r²SCAN gives Mg4RhPt3 [P4/mmm] a mean Bader basin volume (Mg) of 5.0 Å³, a mean Bader basin volume (Rh) of 24.1 Å³ and a mean Bader basin volume (Pt) of 25.8 Å³. r²SCAN gives tetragonal LaAuH [P4/nmm] a mean Bader basin volume (La) of 21.0 Å³, a mean Bader basin volume (Au) of 28.3 Å³ and a mean Bader basin volume (H) of 8.9 Å³. r²SCAN gives tetragonal Hf2TiPt4Sb4 [I-42m] a mean Bader basin volume (Hf) of 14.1 Å³, a mean Bader basin volume (Ti) of 10.8 Å³, a mean Bader basin volume (Pt) of 26.1 Å³ and a mean Bader basin volume (Sb) of 25.7 Å³. r²SCAN predicts that LaRhAl3 [I4mm] has a mean Bader basin volume (La) of 22.4 Å³, a mean Bader basin volume (Rh) of 32.9 Å³ and a mean Bader basin volume (Al) of 15.2 Å³. r²SCAN gives orthorhombic NaEuTiNbO6F [Imma] a mean Bader basin volume (Na) of 8.1 Å³, a mean Bader basin volume (Eu) of 15.2 Å³, a mean Bader basin volume (Ti) of 6.8 Å³, a mean Bader basin volume (Nb) of 8.8 Å³, a mean Bader basin volume (O) of 13.7 Å³ and a mean Bader basin volume (F) of 14.2 Å³. r²SCAN predicts that tetragonal Hf3Ru2Au [P4/mmm] has a mean Bader basin volume (Hf) of 13.4 Å³, a mean Bader basin volume (Ru) of 21.3 Å³ and a mean Bader basin volume (Au) of 23.8 Å³. r²SCAN predicts that orthorhombic TlEr2Cu3S5 [Cmcm] has a mean Bader basin volume (Tl) of 28.0 Å³, a mean Bader basin volume (Er) of 14.2 Å³, a mean Bader basin volume (Cu) of 13.5 Å³ and a mean Bader basin volume (S) of 24.3 Å³. r²SCAN gives Zn3In4 [P6/mmm] a mean Bader basin volume (Zn) of 17.5 Å³ and a mean Bader basin volume (In) of 24.5 Å³. r²SCAN predicts that Sc3ZrIr [C2/m] has a mean Bader basin volume (Sc) of 13.8 Å³, a mean Bader basin volume (Zr) of 31.9 Å³ and a mean Bader basin volume (Ir) of 31.5 Å³. r²SCAN gives monoclinic Sc2Hf3Co2 [C2/m] a mean Bader basin volume (Sc) of 13.0 Å³, a mean Bader basin volume (Hf) of 20.7 Å³ and a mean Bader basin volume (Co) of 23.4 Å³. r²SCAN gives monoclinic BaNd2Mo4O16 [C2/c] a mean Bader basin volume (Ba) of 25.0 Å³, a mean Bader basin volume (Nd) of 15.9 Å³, a mean Bader basin volume (Mo) of 9.9 Å³ and a mean Bader basin volume (O) of 14.8 Å³. r²SCAN gives monoclinic Lu(CH3ON)2(HCO2)3 [C2] a mean Bader basin volume (N) of 16.6 Å³, a mean Bader basin volume (H) of 4.6 Å³, a mean Bader basin volume (Lu) of 11.6 Å³, a mean Bader basin volume (C) of 6.2 Å³ and a mean Bader basin volume (O) of 15.2 Å³.